formula, space group, theory, result
Sr2NiBr6, P21/c, r2SCAN+U+rVV10, DOS effective mass md* of the conduction band 13 m₀; effective density of states for electrons at T = 300 K 1.2e+21 cm^-3; splitting between the lowest CB and the next like-spin CB 0.04 eV; hole effective mass mh* 8.3 m₀; hole density-of-states effective mass 12 m₀; effective density of states in the valence band at 300 K 9.9e+20 cm^-3
Li2In2SiS6, Cc, r2SCAN, DOS effective mass md* of the conduction band 0.43 m₀; effective density of states for electrons at T = 300 K 7.1e+18 cm^-3; ΔE to next CB 0.43 eV; hole effective mass mh* 1.5 m₀; hole density-of-states effective mass 1.7 m₀; effective density of states in the valence band at 300 K 5.7e+19 cm^-3
C6H4O2NBr, P-1, r2SCAN+rVV10, DOS effective mass md* of the conduction band 5.4 m₀; effective density of states for electrons at T = 300 K 3.2e+20 cm^-3; ΔE to next CB 0.08 eV; hole effective mass mh* 2.9 m₀; hole density-of-states effective mass 6.4 m₀; effective density of states in the valence band at 300 K 4e+20 cm^-3
Li2Al2CrSbO8, Cm, r2SCAN+U, DOS effective mass md* of the conduction band 0.68 m₀; effective density of states for electrons at T = 300 K 1.4e+19 cm^-3; splitting between the lowest CB and the next like-spin CB 0.28 eV; hole effective mass mh* 6.0 m₀; hole density-of-states effective mass 12 m₀; effective density of states in the valence band at 300 K 1e+21 cm^-3